Simulation summary

1. oxygen vacancy in low-density amorphous InGaZnO4 (5.24 g/cm³), number of atoms: 168, sample index: 4: HSE06 + transition-state theory with r²SCAN prefactors (remark: a learned potential made the glass; not checked against measurements) E_a(D) of the defect (q = +2, 100–400 °C) 1.70 eV, log10 of the diffusion pre-exponential factor D_0 in cm²/s, charge state +2, 100 to 400 °C -2.8